Simulation summary

According to r²SCANh, tetragonal indium monoxide [I4/mmm, no. 139] has a cell volume per atom of 18.0 Å³/atom. At the r2SCAN meta-GGA level, trigonal ScTi2N3 [P-3m1, no. 164] shows a heat of formation of -2.00 eV atom⁻¹. According to r2SCAN meta-GGA, hexagonal BaCu2Al3 [P6/mmm, no. 191] has a theoretical bandgap of 0.00 eV. According to Boltzmann equation in r²SCAN, orthorhombic CrCoSi [Pnma, no. 62] (remark: without scattering by spins) has a r2SCAN Boltzmann-transport lattice thermal conductivity anisotropy (highest/lowest direction) at 300 K of 1.30, a lattice contribution to the thermal conductivity along the least conducting axis at 300 K, calculated by solving the BTE with the r²SCAN functional of 24.12 W/m-K and an average lattice thermal conductivity at 300 K (r2SCAN) of 28.7 W/m-K.